- NiAl [Pm-3m, #221], [1-11] step on the (110) surface, unreconstructed, monatomic step, from vicinal (3 2 -1), terrace width 5.8 Å: RPBE on rescaled PBEsol geometries (remark: such dipoles came out smaller than the few measured ones) step dipole per period along the edge (positive values lower the work function) 0.159 D
- Ru(0001) with 1 ML of H in fcc hollow sites, reaction aniline → NHPh* + H* (by N-H scission), 1.01 nm² supercell: r²SCAN+rVV10 (remark: not checked against measurements) reaction energy from the separated reactants to the adsorbed products 1.00 eV
- the gas-phase reaction Si3H8 → SiH3SiH + SiH4: ωB97M-V//PBE0-D3(BJ) 298 K enthalpy of reaction 218.8 kJ/mol
- BCl* → B* + Cl* on Mo(111): r²SCAN+rVV10//rev-vdW-DF2 (remark: the same calculation in rev-vdW-DF2 missed its lab check; the saddle has no imaginary mode on a rigid slab; the saddle is mainly another motion than the bond's breaking; the top lies below the separated reactants or products) ETS − EIS, with the adsorbed reactant as initial state -0.01 eV
- gaseous Co(PF3)2, name: bis(trifluorophosphine)cobalt: binary-encounter-Bethe (BEB) theory on Hartree-Fock orbitals with an ωB97M-V threshold (remark: not checked against measurements; its ionization threshold is unsure; Hartree-Fock's electronic state may differ from DFT's) total electron-impact ionization cross section Q_ion(8 eV) 0.0837 Å², total electron-impact ionization cross section Q_ion(10 eV) 0.369 Å², total electron-impact ionization cross section Q_ion(12 eV) 0.669 Å², total electron-impact ionization cross section Q_ion(15 eV) 1.16 Å², total electron-impact ionization cross section Q_ion(20 eV) 2.29 Å², total electron-impact ionization cross section Q_ion(30 eV) 5.92 Å²
- HfO2 + 6.25 at.% Si (cation basis), orthorhombic Pbca, antipolar, +1% biaxial strain relative to the polar phase's (001) plane, lowest-energy orientation for this phase, one Hf30Si2O64 SQS cell: r²SCAN+rVV10 (remark: not checked against measurements) shortest lattice parameter of the pseudocubic cell 4.929 Å, length of the middle pseudocubic axis 5.037 Å, longest edge of the pseudocubic cell 5.323 Å
- polar orthorhombic (Pca21) Hf0.5Zr0.5O2 with Mg on 3.12% of the cation sites and compensating vacancies on 1.56% of the O sites, clamped to the polar phase's (001) plane at +2% biaxial strain, in its own lowest orientation, one quasi-random Zr16Hf15MgO63 cell: HSE06 on r²SCAN+rVV10 geometries (remark: not checked against measurements) highest occupied state relative to that of the polar Pca2_1 film (anion alignment) -0.02 eV, CBM position referenced to the CBM of the polar Pca21 film, using anion alignment 0.05 eV
- low-density amorphous InGaZnO4 (5.53 g/cm³), Ga atom (bonded to 4 O; to 5 O without the defect; 2.57 Å from the defect) at an O vacancy (charge 0; the missing O was bonded to 2 Ga and 2 Zn; nearest metals Ga at 1.2 Å, Zn at 1.8 Å, Zn at 1.9 Å, Ga at 2.6 Å and Ga at 2.9 Å): DFT-r2SCAN (remark: such values missed their lab check; a learned potential made the glass) quadrupole interaction constant C_Q of the ⁷¹Ga nucleus 11.4 MHz, quadrupolar asymmetry 0.11
- TiF4(ad) + Al(CH3CH(CH2)CH3)2(ad) → TiF3(ad) + Al(CH3CH(CH2)CH3)2F(ad) on Al3Ti(110) (Al-terminated): harmonic transition-state theory on rev-vdW-DF2 (remark: this method missed its lab check on barriers; the barrier may be too low, as DFT didn't follow the whole path) log10 of the forward rate constant in site⁻¹ s⁻¹ at 200 °C and unit coverages 1.2, log10 of the forward rate constant in site⁻¹ s⁻¹ at 300 °C and unit coverages 3.3, log10 of the forward rate constant in site⁻¹ s⁻¹ at 400 °C and unit coverages 4.8, log10 of the reverse rate constant in s⁻¹ at 300 °C, per site at unit coverages 7.6
- Si(001) 2×1 surface without co-adsorbates, reaction BH* → B* + H* (decomposition of an adsorbed fragment; the group's H moves to a surface Si atom that is two bonds from its site) bridging the two atoms of one dimer (Si and Si), 2.36 nm² surface cell: transition-state theory on RPBE//r²SCAN+rVV10 (remark: r2SCAN+rVV10 missed its lab check on barriers) log10 of the rate constant in s⁻¹ at 400 °C 0.9, log10 of the rate constant in s⁻¹ at 600 °C 3.7, log10 of the rate constant in s⁻¹ at 800 °C 5.4, log10 of the rate constant in s⁻¹ at 1000 °C 6.6
- an adlayer of cod on Si-terminated IrSi(011) (axes b < a < c), 1.57 nm² cell, cod: 1,5-cyclooctadiene: rev-vdW-DF2 (remark: not checked against measurements) average adsorption energy per adsorbate at a coverage of 0.6 nm⁻² (negative if bound) -1.87 eV, average adsorption energy per adsorbate at a coverage of 1.3 nm⁻² (negative if bound) -1.87 eV, average adsorption energy per adsorbate at a coverage of 1.9 nm⁻² (negative if bound) -1.81 eV, average adsorption energy per adsorbate at a coverage of 2.5 nm⁻² (negative if bound) -1.76 eV, average adsorption energy per adsorbate at a coverage of 3.2 nm⁻² (negative if bound) -1.34 eV, average adsorption energy per adsorbate at a coverage of 3.8 nm⁻² (negative if bound) -1.05 eV
- cleavage of the In–O bond by aqueous F⁻ in the In(OH)2(H2O)-OIn(OH)2(H2O) cluster model of In2O3, 3 added explicit waters, c(etchant) = 1 mol/L, via initial addition of the new group to the metal: ωB97M-V/SMD//B3LYP-D4 (remark: this method missed its lab check; the change with temperature is unreliable; the metal has fewer neighbors than in many solids, so may react far more easily than its film; the metal may hold too few waters; ωB97M-V's barriers on metals are below measured ones; forms with a further bridge, which can be much lower, were left out) Gibbs free energy barrier at 80 °C (largest rise from the reactants or any preceding minimum) 31.2 kJ/mol, log10 k (Eyring, per bond, k in s⁻¹, 80 °C, 1 M etchant) 8.3
- gaseous NbO, name: niobium monoxide: ωB97M-V//ωB97X-D3(BJ) weight of Nb-centered 5s orbitals in the vertical-ionization hole orbital 80 %, weight of Nb-centered 4d orbitals in the vertical-ionization hole orbital 8 %, proportion of the orbital vacated on vertical ionisation lying outside the occupied shells of the free atoms 9 %, RMS radius of the orbital vacated by vertical ionization 1.9 Å
- HfSiO4 [I4_1/amd, #141], vacancy on the O sublattice adjacent to a vacancy on the O sublattice (V_O–V_O), charge state -3, total spin 1/2, approximate point group C1: r²SCAN on HSE06 geometries total hafnium spin population 0.64 electrons, total oxygen spin population 0.23 electrons, total silicon spin population 0.13 electrons
- In-Ga-Zn oxide (amorphous, 5:1:3 metal atomic ratio), O atom (bonded to 3 In; 2.59 Å from the defect) at interstitial H (charge -1; as H on metal; nearest metals In at 1.8 Å, Zn at 1.9 Å, In at 2.7 Å, Zn at 2.8 Å and Zn at 3.6 Å): DFT-r2SCAN (remark: such values missed their lab check; a learned potential made the glass; usually not the lowest form at this charge) oxygen-17 quadrupolar coupling C_Q 4.90 MHz, quadrupolar asymmetry 0.73
- gas-phase reaction Ca(dmap)2 + H2O → Ca(OH)(dmap) + Hdmap, dmap: 1-dimethylamino-2-propoxo: r²SCAN-D4//PBE0-D3(BJ) (remark: not checked against measurements; the saddle lies below the separated products; the reactants first form a complex; the barrier from the reactants' complex may be much higher) one-step barrier height in enthalpy at 298 K with respect to the free reactants -103.2 kJ/mol